{"formula": "ordered Si0.25Ge0.75O2", "sg": "C2", "case": "-1% [010] uniaxial strain", "xc": "DFT (r2SCAN)", "unit-cell edge length a [angstrom]": 7.063, "unit-cell parameter b [angstrom]": 6.972, "lattice constant c [angstrom]": 7.033, "density [g/cc]": 3.586, "mean nearest-neighbor separation [angstrom]": 1.694, "min. O–1NN distance [angstrom]": 1.622}
{"formula": "scandium nickel boride Sc3Ni13B2", "sg": "P6/mmm", "xc": "DFT (PBE)", "unit-cell edge length a [angstrom]": 4.808, "lattice constant c [angstrom]": 10.85}
{"formula": "InGa3PAs3", "sg": "Pm", "case": "-0.75% uniaxial strain along [010]", "xc": "DFT (PBEsol)", "unit-cell edge length a [angstrom]": 7.017, "unit-cell parameter b [angstrom]": 4.003, "lattice constant c [angstrom]": 7.029, "density [g/cc]": 5.176, "mean nearest-neighbor separation [angstrom]": 2.432, "min. In–1NN distance [angstrom]": 2.523}
{"formula": "Ti3Pt3GeSi2", "sg": "P-62m", "xc": "DFT (r2SCAN)", "unit-cell edge length a [angstrom]": 6.432, "lattice constant c [angstrom]": 3.816, "density [g/cc]": 10.42, "mean nearest-neighbor separation [angstrom]": 2.503, "min. Ge–1NN distance [angstrom]": 2.574, "maximum distance from Ge to its first-shell neighbors [angstrom]": 2.685}
{"formula": "indium copper oxide InCu3O2", "sg": "P2", "xc": "DFT (PBE)", "unit-cell edge length a [angstrom]": 4.685, "unit-cell parameter b [angstrom]": 4.385, "lattice constant c [angstrom]": 9.647, "density [g/cc]": 5.780, "mean nearest-neighbor separation [angstrom]": 1.947, "conventional unit-cell parameter β [deg]": 102.0}
{"formula": "Ti2SiGe", "sg": "Pmmm", "case": "+3% biaxial strain in the (001) plane", "xc": "DFT (PBE)", "unit-cell edge length a [angstrom]": 3.771, "unit-cell parameter b [angstrom]": 3.902, "lattice constant c [angstrom]": 4.237, "density [g/cc]": 5.232, "mean nearest-neighbor separation [angstrom]": 2.713, "min. Si–1NN distance [angstrom]": 2.713}
{"formula": "lead titanium tin oxide Pb2TiSnO6", "sg": "I4mm", "xc": "DFT (r2SCAN)", "unit-cell edge length a [angstrom]": 5.676, "lattice constant c [angstrom]": 8.098, "density [g/cc]": 8.617, "mean nearest-neighbor separation [angstrom]": 2.085, "min. O–1NN distance [angstrom]": 1.886, "maximum distance from O to its first-shell neighbors [angstrom]": 2.056}
{"formula": "TaSiC2", "sg": "P6_3mc", "xc": "DFT (PBE)", "unit-cell edge length a [angstrom]": 3.211, "lattice constant c [angstrom]": 11.13, "density [g/cc]": 7.790, "mean nearest-neighbor separation [angstrom]": 1.968, "min. C–1NN distance [angstrom]": 1.937, "maximum distance from C to its first-shell neighbors [angstrom]": 2.173}
{"formula": "TiGeSi2N4O2", "sg": "P1", "case": "+1% uniaxial strain along [010]", "xc": "DFT (PBEsol)", "unit-cell edge length a [angstrom]": 5.061, "unit-cell parameter b [angstrom]": 5.545, "lattice constant c [angstrom]": 5.495, "density [g/cc]": 3.216, "mean nearest-neighbor separation [angstrom]": 1.713, "min. Ti–1NN distance [angstrom]": 1.815}
{"formula": "chromium silver nitride Cr3AgN", "sg": "P-4m2", "xc": "DFT (PBEsol)", "unit-cell edge length a [angstrom]": 3.874, "lattice constant c [angstrom]": 3.935, "density [g/cc]": 7.815, "mean nearest-neighbor separation [angstrom]": 2.094}
{"formula": "CdHgAsF", "sg": "P-6m2", "xc": "PBE+D3(BJ)", "unit-cell edge length a [angstrom]": 4.449, "lattice constant c [angstrom]": 5.431, "density [g/cc]": 7.257, "mean nearest-neighbor separation [angstrom]": 2.569}
{"formula": "cobalt indium antimonide Co2InSb", "sg": "P2_1", "xc": "DFT (PBEsol)", "unit-cell edge length a [angstrom]": 4.933, "unit-cell parameter b [angstrom]": 4.919, "lattice constant c [angstrom]": 4.980, "density [g/cc]": 9.757, "mean nearest-neighbor separation [angstrom]": 2.523, "conventional unit-cell parameter β [deg]": 93.24}
{"formula": "strontium hafnium nickel silicide SrHfNi4Si4", "sg": "C2/m", "case": "under biaxial strain of -1.5% in the (010) plane", "xc": "DFT (PBEsol)", "unit-cell edge length a [angstrom]": 10.10, "unit-cell parameter b [angstrom]": 3.940, "lattice constant c [angstrom]": 7.702, "density [g/cc]": 7.171, "mean nearest-neighbor separation [angstrom]": 2.371, "min. Hf–1NN distance [angstrom]": 2.920}
{"formula": "NbMoCN", "sg": "R3m", "case": "under biaxial strain of -2% in the (0001) plane", "xc": "DFT (PBE)", "unit-cell edge length a [angstrom]": 3.074, "lattice constant c [angstrom]": 15.63, "density [g/cc]": 8.372, "mean nearest-neighbor separation [angstrom]": 2.125, "min. N–1NN distance [angstrom]": 2.190, "maximum distance from N to its first-shell neighbors [angstrom]": 2.390}
{"formula": "intermetallic Eu2LaPd4Zn4", "sg": "Immm", "xc": "PBE+U", "unit-cell edge length a [angstrom]": 4.321, "unit-cell parameter b [angstrom]": 7.363, "lattice constant c [angstrom]": 14.45}
{"formula": "ordered Al0.5InGa0.5NAs", "sg": "P2", "case": "-0.8% [010] uniaxial strain", "xc": "DFT (PBE)", "unit-cell edge length a [angstrom]": 5.324, "unit-cell parameter b [angstrom]": 5.308, "lattice constant c [angstrom]": 5.416, "density [g/cc]": 5.471, "mean nearest-neighbor separation [angstrom]": 2.182, "min. In–1NN distance [angstrom]": 2.326}
{"formula": "AuAlTe2", "sg": "R3m", "xc": "DFT (PBEsol)", "unit-cell edge length a [angstrom]": 4.462, "lattice constant c [angstrom]": 20.99, "density [g/cc]": 6.593, "mean nearest-neighbor separation [angstrom]": 2.638}
{"formula": "potassium bismuth hafnium oxide KBiHf2O6", "sg": "Pmm2", "case": "P = 7.5 GPa", "xc": "DFT (PBEsol)", "unit-cell edge length a [angstrom]": 4.016, "unit-cell parameter b [angstrom]": 8.171, "lattice constant c [angstrom]": 4.098, "density [g/cc]": 8.657, "mean nearest-neighbor separation [angstrom]": 2.119, "min. K–1NN distance [angstrom]": 2.805}
{"formula": "Fe3Ni", "sg": "Fm-3m", "case": "at 3 GPa", "xc": "DFT (PBEsol)", "unit-cell edge length a [angstrom]": 5.594, "density [g/cc]": 8.584, "mean nearest-neighbor separation [angstrom]": 2.422, "min. Ni–1NN distance [angstrom]": 2.422, "maximum distance from Ni to its first-shell neighbors [angstrom]": 2.422, "volume change [%]": -1.399}
{"formula": "niobium tungsten telluride NbWTe4", "sg": "Pmn2_1", "case": "under biaxial strain of -1.2% in the (100) plane", "xc": "PBE+D3(BJ)", "unit-cell edge length a [angstrom]": 3.526, "unit-cell parameter b [angstrom]": 6.387, "lattice constant c [angstrom]": 13.01, "density [g/cc]": 8.921, "mean nearest-neighbor separation [angstrom]": 2.752, "min. Nb–1NN distance [angstrom]": 2.750}
{"formula": "Pd6GeSi2", "sg": "P-62m", "xc": "DFT (PBE)", "unit-cell edge length a [angstrom]": 6.612, "lattice constant c [angstrom]": 3.520, "density [g/cc]": 9.561, "mean nearest-neighbor separation [angstrom]": 2.498}
{"formula": "Sb2Te3 (antimony telluride)", "sg": "R-3m", "case": "under biaxial strain of -1% in the (0001) plane", "observed": "unstrained Sb2Te3 (R-3m): density 6.29 g/cm³ (solid at its melting point); unstrained Sb2Te3 (tellurantimony, tellurobismuthite type, R-3m): a = 4.25, c = 30.4 Å", "xc": "PBE+D3(BJ)", "unit-cell edge length a [angstrom]": 4.231, "lattice constant c [angstrom]": 30.13, "density [g/cc]": 6.677, "mean nearest-neighbor separation [angstrom]": 3.025, "min. Te–1NN distance [angstrom]": 2.996, "maximum distance from Te to its first-shell neighbors [angstrom]": 3.142}
{"formula": "tantalum niobium nitride TaNbN", "sg": "P31m", "xc": "DFT (r2SCAN)", "unit-cell edge length a [angstrom]": 5.299, "lattice constant c [angstrom]": 4.958, "density [g/cc]": 11.89, "mean nearest-neighbor separation [angstrom]": 2.152}
{"formula": "wurtzite GaN", "sg": "P63mc", "case": "-1.5% biaxial strain in the (0001) plane", "observed": "unstrained GaN (hexagonal, P63mc): a = 3.189, c = 5.182 Å (300 K); unstrained GaN (wurtzite, P63mc): density 6.1 g/cm³ (300 K)", "xc": "DFT (PBEsol)", "unit-cell edge length a [angstrom]": 3.134, "lattice constant c [angstrom]": 5.221, "density [g/cc]": 6.263, "mean nearest-neighbor separation [angstrom]": 1.927, "min. Ga–1NN distance [angstrom]": 1.927, "maximum distance from Ga to its first-shell neighbors [angstrom]": 1.946}